Formula & Case & Method & Remark & O 1s binding energy shift without final-state effects, relative to the O average in the defect-free film [eV] & Initial-state contribution to the O 1s binding energy shift, referenced to the same atom with no defect present [eV] \\
\hline
amorphous In-Ga-Zn-O (In:Ga:Zn = 1:3:2) & O atom (bonded to 2 Ga; to 1 In and 2 Ga without the defect; 2.54 Å from the defect) at interstitial H (charge -1; as a hydroxyl; nearest metals Ga at 2.4 Å, Ga at 2.4 Å, In at 2.6 Å, In at 2.6 Å and Ga at 3.0 Å) & r²SCAN & not checked against measurements; a learned potential made the glass; it may ionize in a larger cell; metals trap two of the electrons, and in HSE06 such forms are almost never as stable as charge +1; without the cell's charged background, about 0.2 eV higher per unit of positive charge; with the core hole its sign may differ & -0.74 & -0.71 \\